AlN(10-10) facet whose top Al atoms each carry one OH and whose top N atoms each carry one H, etch step *Al + *OH + HF(g) + H2O(g) → *Al-F + H2O(g) + H2O(g) (HF turning OH into H2O, with H2O as the proton's relay), 0.93 nm² supercell by rev-vdW-DF2//r2SCAN+rVV10 (remark: not checked against measurements; the surface is metastable, as it has a lower form) → E(slab with both reactants co-adsorbed) − E(slab) − ΣE(isolated molecules) -1.17 eV, reaction energy ΔE_r (free reactants → free products) -0.40 eV, ΔE_r for the most favorable site identified (isolated reactants → isolated products) -0.40 eV, reaction energy before product desorption (relative to isolated reactants) -1.31 eV, desorption energy E_des of both gas-phase products 0.91 eV
wurtzite Al0.67Sc0.33N(0001) thin-film capacitor with its top and bottom Mo(110) electrodes shorted together, 8 cation planes thick, ordered alloy with zigzag chains of the rarer cation, at +1% biaxial strain, bcc Mo strained to fit the film, abrupt single-domain model, planes counted from the interface that the polarization points away from by r2SCAN+rVV10 (remark: not checked against measurements) → N(E_F) in cation plane 7 0.011 per eV per cation, N(E_F) in cation plane 8 0.060 per eV per cation
the aqueous cleavage of the In-O bond of In(OH)2(H2O)-OSi(OH)3 (a cluster model of a silicate of In) by H2O2 (keeping its O-O bond), 3 further explicit waters, etchant at 1 mol/L, a path on which the metal first binds the new group by LC-ωPBE-D3(BJ)/SMD//B3LYP-D4 (remark: this method missed its lab check; includes the metal's uptake of water; the metal may hold too few waters; forms with a further bridge, which can be much lower, were left out) → ΔG(separated reactants → reactant complex) at 25 °C -28.1 kJ mol⁻¹, free energy of the In–O bond-forming transition state TS1 relative to the isolated reactants at 25 °C -4.8 kJ mol⁻¹, free-energy difference at 25 °C (first intermediate, with the bond intact and a non-water entering group attached to the metal, minus separated reactants) -7.7 kJ mol⁻¹, ΔG(TS2, 2 H transfers) vs. separated reactants at 25 °C -6.0 kJ mol⁻¹, G_rel of intermediate 2 after coordination of a new non-water ligand to the metal and before bond cleavage (25 °C, reference: separated reactants) -17.5 kJ mol⁻¹, G_rel of the 3rd TS (2 H transfers, T = 25 °C, separated reactants as reference) 3.9 kJ mol⁻¹
amorphous In-Ga-O with In:Ga = 1:1, Ga atom (neighbours O at 1.86, 1.89, 1.97 and 2.16 Å; H at 1.65 Å; nearest metal In at 2.90 Å; 1.65 Å from the defect) at an O vacancy holding two H (charge 0; as two H on metals; the missing O was bonded to 2 In and 2 Ga; nearest metals Ga at 2.2 Å, Ga at 2.2 Å, In at 2.3 Å, In at 2.8 Å and In at 3.4 Å) by r²SCAN (remark: not checked against measurements; a learned potential made the glass; with the core hole its sign may differ) → initial-state Ga 1s core-level binding energy shift relative to the Ga average in the defect-free film -0.10 eV, initial-state chemical shift of the Ga 1s XPS binding energy from the same atom's defect-free value 0.03 eV
Al(CH3O)I2* dissociation to Al(CH3O)I* + I* on the (110) face of Al-terminated D0₂₃ (ZrAl3-type) ZrAl3 by harmonic transition-state theory on RPBE//rev-vdW-DF2 → log10(k_f/s⁻¹) at 200 °C 11.9, log10(k_f/s⁻¹) at 300 °C 12.0, log10(k_f/s⁻¹) at 400 °C 12.0, 300 °C reverse rate constant per site at unit coverages, log10(k/s⁻¹) 10.6, log10 of the fraction of gas-phase collisions with the surface that lead to reaction at 300 °C 0.0
β-Ga2O3(010) fluorinated with 2.9 terminal F and 8.7 bridging F per nm², surface Ga atom (bonded to 2 O and 2 F, and to 2 Cl of the adsorbate; 0.9 Å below the adsorbate-free surface's top heavy atom) beside reacted HfCl4 (split into Cl3Hf (on F and Ga) and Cl (on Ga)), 0.73 nm⁻² coverage by HSE06 ΔSCF on r2SCAN+rVV10 geometries (remark: its lab check passed, but had no case like this; the surface is metastable, as it has a lower form; its calibration, in a metal, may not carry over; other products may be lower) → Ga 2p3/2 BE (vs. E_vac of the adsorbate-free surface, one-point calibration to experiment) 1125.60 eV
non-crystalline In–Ga–Zn oxide with [In]:[Ga]:[Zn] = 10:1:1, In atom (neighbours O at 2.07, 2.09, 2.13, 2.16 and 2.17 Å; nearest metal Zn at 3.21 Å; 2.67 Å from the defect) at interstitial H (charge +1; as a hydroxyl; nearest metals In at 2.7 Å, In at 2.7 Å, In at 2.9 Å, Zn at 3.1 Å and In at 3.1 Å) by r²SCAN (remark: not checked against measurements; a learned potential made the glass; without the cell's charged background, about 0.2 eV higher per unit of positive charge; with the core hole its sign may differ) → initial-state In 1s core-level binding energy shift relative to the In average in the defect-free film 0.05 eV, initial-state chemical shift of the In 1s XPS binding energy from the same atom's defect-free value 0.27 eV
SiCH3 adsorbed on the Si-terminated (111) face of NiSi2 after preadsorption of 5.2 CH3 species per nm², 1.15 nm² surface supercell by rev-vdW-DF2 → closest Si(ads)–Ni(surf) contact 2.32 angstrom, shortest bond from adsorbate Si to surface Si 2.37 angstrom, internal C-H bond length of the adsorbate 1.10 angstrom, internal C-Si bond length of the adsorbate 1.90 angstrom
a-InGaZnO4 cooled at a rate of 3 × 10¹² K/s, O atom (bonded to 1 In, 1 Ga and 2 Zn; 2.55 Å from the defect) at an O vacancy (charge +2; the missing O was bonded to 2 Ga and 2 Zn; nearest metals Ga at 2.1 Å, Zn at 2.2 Å, Zn at 2.3 Å, Ga at 2.4 Å and In at 3.4 Å) by r²SCAN (remark: such values missed their lab check; a learned potential made the glass) → ¹⁷O quadrupolar coupling constant C_Q -3.70 MHz, quadrupolar asymmetry 0.80
gaseous SiF3(OEt), name: ethoxytrifluorosilane by G0W0@ωB97X-D3(BJ)//ωB97X-D3(BJ) → binding energy of the occupied level numbered 7 from the HOMO, degenerate sets counted once 16.1 eV, binding energy of the occupied level numbered 8 from the HOMO, degenerate sets counted once 16.3 eV, binding energy of the occupied level numbered 9 from the HOMO, degenerate sets counted once 16.9 eV, binding energy of the occupied level numbered 10 from the HOMO, degenerate sets counted once 17.2 eV, binding energy of the occupied level numbered 11 from the HOMO, degenerate sets counted once 18.3 eV, binding energy of the occupied level numbered 12 from the HOMO, degenerate sets counted once 18.4 eV
silanol-terminated SiO2 (α-cristobalite, (101) face) with 4.9 single ≡Si–OH sites per nm², C atom (in C3H9O4Si; bonded to 3 H and C) of the adsorbed product of the step O-SiHMe(OEt)* + O3 → O-SiH(OEt)(OOOMe)* (earlier: SiHMe(OEt)2 binds at O-H and loses OEt as EtOH), 0.61 nm⁻² coverage by PBEsol ΔSCF on r2SCAN+rVV10 geometries (remark: not checked against measurements; the product may have lower forms) → core-level C 1s binding-energy shift (relative to C bonded to 3 H and C in gaseous SiHMe(OEt)2) -0.21 eV
one oxygen atom introduced into the amorphous Ta50Si20N30 structure, mean of per-cell values, not corrected for tunneling by RPBE + harmonic transition-state theory on rescaled r2SCAN geometries and vibrations (remark: not checked against measurements; a most stable site has a host atom moved to another place, and a lower one may have been missed; the glass itself settled at a site, which makes this unsure; a site's energy may be too low, if the glass itself settled; for H in metallic glasses such barriers are mostly above the measured ones; a learned potential made the glass; may be off by several orders of magnitude) → decimal logarithm of diffusivity D in m²·s⁻¹ at T = 25 °C -45.5, decimal logarithm of diffusivity D in m²·s⁻¹ at T = 100 °C -37.7, decimal logarithm of diffusivity D in m²·s⁻¹ at T = 400 °C -23.9
unmodified NiAl (110) surface, ordered monolayer of the phosphonic acid C11H25O4P (R-PO(OH)2 → RPO3H* + ½ H2, R = 11-hydroxyundecyl), areal density 4.33 nm⁻², 1-molecule supercell by optB88-vdW on rev-vdW-DF2 geometries (remark: this kind of calculation missed its lab check; such changes were mostly too negative; noisy by about 0.05 eV) → work function shift ΔΦ on coating -1.81 eV
saddle point for O migration into the Sc-terminated (010) surface of ScSi, axes c < a < b, the most weakly bound atom of an adsorbed layer of 10.3 O atoms/nm² (6 per cell), with the others left on the surface, between its most stable site up to 2.15 Å deep and that 2.15 to 4.3 Å deep by rev-vdW-DF2 (remark: the saddle leads to a state with a displaced host atom) → vibrational wavenumber of O in the frozen host (lower of two modes normal to the path) 434 cm⁻¹, upper transverse-mode frequency of oxygen in the rigid-lattice approximation 621 cm⁻¹
4H-SiC, Hg_Si, 4H host, spin-1 center with charge 0 at the hexagonal silicon site, roughly Cs symmetric by PBEsol on HSE06 geometries → summed spin population Σρ(C) 1.62 electrons, summed spin population Σρ(Hg) 0.20 electrons, summed spin population Σρ(Si) 0.17 electrons
a single Ti adatom at a B step (with a triangular microfacet) of Ru(0001) by GGA-PBEsol (remark: the same calculation in r2SCAN+rVV10 missed its lab check on barriers) → diffusion barrier for hops on the terrace above the step 0.383 eV, energy barrier for hops parallel to the step, at its lower edge 0.205 eV, step-descent barrier by hopping, from the upper step edge 0.839 eV, Ehrlich-Schwoebel (ES) barrier, hopping mechanism, as descent saddle minus terrace saddle 0.646 eV, energy barrier for an adatom at the upper step edge to descend by exchange with a step-edge atom 0.676 eV, ES barrier for descent by exchange, E_saddle(step) − E_saddle(terrace) 0.483 eV
rutile TiO2, Tc_Ti, charge +1, spin 1, about C2 symmetry, nucleus: Tc with 6 O at 1.85 to 2.04 Å, part of the defect and with the most spin by DD-PBE0 on HSE06 geometries (remark: not checked against measurements) → ⁹⁹Tc nuclear quadrupole coupling constant (NQCC), eQV_zz/h 28.7 MHz
beryllium-doped Hf0.5Zr0.5O2 in the polar Pca2_1 phase, Be on 3.12% of cation sites with compensating V_O on 1.56% of O sites, (001) film, in-plane biaxial strain 0%, a single quasi-random Zr16Hf15BeO63 configuration by r2SCAN+rVV10 → mean Be bond length 1.564 angstrom
wurtzite GaN [P63mc, hexagonal], nearest-neighbor Fe_Ga–Sn_Ga pair, charge +1, spin 5/2, about Cs symmetry, nucleus: Fe with 4 N at 1.95 to 1.99 Å, part of the defect and with the most spin by r2SCAN on HSE06 geometries → Voronoi atomic spin population ρ 3.989 electrons
the reaction Mo((CH3)3CN)2Cl2* → Mo(CH3C(CH2)(CH3)N)((CH3)3CN)Cl2* + H* on Mo(110) precovered with 14.3 Zn per nm², 1.75 nm² cell by optB88-vdW//rev-vdW-DF2 (remark: the same calculation in rev-vdW-DF2 missed its lab check on clean surfaces' barriers; an adsorbed state may be short-lived) → forward activation barrier from the adsorbed reactant 1.79 eV
Si(111) surface with each topmost Si atom bonded to one H atom, etch step (*Si)3SiH + NF2(g) → (*Si)3Si• + NHF2(g) (NF2• taking H), 1.15 nm² supercell by HSE06-D3(BJ)//r2SCAN+rVV10 with a ωB97M-V cluster correction (remark: r2SCAN+rVV10 missed its lab check on barriers; semilocal DFT tends to lower or remove radicals' barriers) → E_a (from the adsorbed state) 0.69 eV, energy of the transition state with respect to the infinitely separated reactants 0.59 eV, transition-state energy relative to the adsorbed products 0.61 eV, ΔE_overall (maximum of later-state minus earlier-state energy, incl. desorption) 0.69 eV
amorphous Ga-Zn-O with Ga:Zn = 5:1, Ga atom (bonded to 4 O at 1.82 to 1.95 Å), pristine structure from quench run 3 by r²SCAN (remark: such values missed their lab check; a learned potential made the glass) → NQCC C_Q for Ga-71 24.0 MHz, quadrupolar asymmetry 0.27
Ta2N [P-31m, trigonal], Fe_N, lowest-energy inequivalent site, rich limits bounded by the elemental phases or spontaneous vacancy formation, competing compounds not considered by RPBE on r2SCAN geometries (remark: not checked against measurements) → heat of solution of bulk iron at the Ta-rich limit 3.09 eV, heat of solution of bulk iron at the N-rich limit 5.45 eV
Si2N2O [Cmc21, orthorhombic], nearest-neighbor B_Si–N_O pair, lowest-energy configuration for each charge state by HSE (remark: the supercell may bias an open shell's anisotropy; not checked against measurements) → gradient of formation energy against tensile biaxial strain, (001) plane, charge -1, p-type limit (E_F at VBM) 43 meV/%, formation energy strain slope, uniaxial tension ∥ [100], q = -1, E_F − E_VBM = 0 -5 meV/%
the aqueous cleavage of the Si-H bond of SiH2(CH3)-H (a cluster model of hydrogen-rich SiC or SiCO) by HF, 3 further explicit waters, etchant at 1 mol/L, direct path with no adduct by DLPNO-CCSD(T)/CBS//B3LYP-D4 plus ωB97M-V/SMD solvation (remark: this method missed its lab check; the change with temperature is unreliable) → base-10 logarithm of the per-bond Eyring rate in s⁻¹ at 80 °C and an etchant concentration of 1 mol L⁻¹ -4.7
bare (0001)-oriented slab of hexagonal La2O3, F atom (bonded to 3 La of the surface; F-surface La 2.36 to 2.98 Å) of reacted XeF2 (split into Xe (on La) and 2 × F (on La)), 0.83 nm⁻² coverage by HSE06 ΔSCF on r2SCAN+rVV10 geometries (remark: not checked against measurements; other products may be lower; a little less sure, as it converged slowly) → F 1s binding energy shift relative to F bonded to Xe in gas-phase XeF2 -3.08 eV
non-crystalline In–Ga–Zn oxide with [In]:[Ga]:[Zn] = 2:1:3, O atom (of a hydroxyl; neighbours In at 2.20 Å (which has 5 O), Zn at 2.26 Å (5 O), In at 2.40 Å (6 O); H at 1.005 Å; 1.0 Å from the defect) at interstitial H (charge +1; as a hydroxyl; nearest metals In at 2.5 Å, In at 2.6 Å, Ga at 2.6 Å, Zn at 2.7 Å and In at 2.7 Å) by r²SCAN (remark: not checked against measurements; a learned potential made the glass; without the cell's charged background, about 0.2 eV higher per unit of positive charge; with the core hole its sign may differ) → initial-state O 1s core-level binding energy shift relative to the O average in the defect-free film 0.82 eV, initial-state chemical shift of the O 1s XPS binding energy from the same atom's defect-free value 1.14 eV
amorphous In-Zn oxide (In:Zn = 2:1), In atom (bonded to 6 O; 3.71 Å from the defect) at an O vacancy holding one H (charge -1; as H on metal; the missing O was bonded to 2 In and 1 Zn; nearest metals In at 1.4 Å, In at 2.0 Å, Zn at 3.1 Å, Zn at 3.2 Å and In at 3.7 Å) by HSE06 on r2SCAN geometries (remark: such values missed their lab check, which had only other elements; a learned potential made the glass; metals trap two of the electrons, and in HSE06 such forms are almost never as stable as charge +1; includes a lasting rearrangement of the glass) → indium-115 quadrupolar coupling C_Q 216 MHz
a free-standing (010) film of 6 cation layers cut from polar orthorhombic (Pca21) ZrO2, polar axis c, 2×1 cell, bare, doped with 1 Ti for Zr per 54 Å² cell, dopants in the middle layers by r2SCAN+rVV10 (remark: not checked against measurements) → average bond-vector change from doping in the 1-from-surface cation layer, both-face mean 0.10 angstrom, average bond-vector change from doping in the 2-from-surface cation layer, both-face mean 0.19 angstrom, average bond-vector change from doping in the 3-from-surface cation layer, both-face mean 0.34 angstrom
amorphous Ga-Zn-O with Ga:Zn = 1:5, O atom (of a hydroxyl; neighbours Zn at 2.02 Å (which has 4 O), Zn at 2.06 Å (5 O), Zn at 2.06 Å (4 O); H at 0.975 Å; 0.97 Å from the defect) at interstitial H (charge +1; as a hydroxyl; nearest metals Zn at 2.4 Å, Zn at 2.4 Å, Zn at 2.5 Å, Zn at 2.6 Å and Zn at 2.8 Å), spectrum broadened by 1 eV, photon energies calibrated using the experimental ZnO peak by r2SCAN with a full core hole (remark: such values missed their lab check; a learned potential made the glass; includes a lasting rearrangement of the glass) → O K-edge absorption onset at a cross section of 0.25 Mb 533.79 eV, O K-edge XAS centroid (528–548 eV) 539.35 eV, O K-edge XAS peak position (1st of 4 peaks) 536.0 eV, O K-edge absorption peak energy (2nd of 4 peaks) 538.4 eV, energy of the 3rd of 4 absorption maxima at the oxygen K edge 544.2 eV, energy position of peak 4 of 4 in the O K-edge X-ray absorption near-edge structure 547.0 eV
HF-induced cleavage of the Si-C bond of SiF3-CH2NH2 in water (cluster model of an as-deposited or plasma-treated low-k film), plus 3 explicit H2O, etchant conc. 1 M, proceeding associatively by ωB97M-V/SMD//B3LYP-D4 (remark: this method missed its lab check) → electronic energy of the product complex relative to the isolated reactants -241.8 kJ mol⁻¹
loss of one Cl atom from adsorbed SiClI to the Si/Ti-terminated Ti5Si3(0001) surface, leaving SiI* and Cl* by harmonic transition-state theory on rev-vdW-DF2 (remark: this method missed its lab check on barriers; the program warned about an electronic state; no saddle, and the path may rise further) → log10(k_f/s⁻¹) at 200 °C 10.3, log10(k_f/s⁻¹) at 300 °C 10.8, log10(k_f/s⁻¹) at 400 °C 11.1, 300 °C reverse rate constant per site at unit coverages, log10(k/s⁻¹) 2.4